r2SCAN+rVV10 gives the reaction O-AlMe(OiPr)* + H2O → O-AlMe(OH)* + iPrOH (co-reactant's ligand exchange; following O-H* + AlMe2(OiPr) → O-AlMe(OiPr)* + CH4; the grafted Al is bonded to one O and one OH of the surface) on OH-terminated α-cristobalite SiO2(101) with 4.9 OH nm⁻² as single silanols (1.63 nm² cell) a TS bond length of the new Al-O bond of 1.82 Å, a H-O distance at the transition state (a bond that the reaction forms, shorter of two) of 1.13 Å, a H-O distance at the transition state (a bond that the reaction forms, longer of two) of 1.26 Å, an interatomic O-H distance at the TS for the shorter of two bonds that break of 1.15 Å, an interatomic O-H distance at the TS for the longer of two bonds that break of 1.32 Å and a TS bond length of the scissile Al-O bond of 1.87 Å.
r2SCAN+rVV10 gives the reaction AlMe2(OiPr) → AlMe(OiPr)* + Me* (dissociative adsorption) on clean monoclinic ZrO2(-111) (1.33 nm² cell) a TS bond length of the new Al-O bond of 1.79 Å, a TS bond length of the new C-Zr bond of 2.43 Å and a TS bond length of the scissile Al-C bond of 2.33 Å.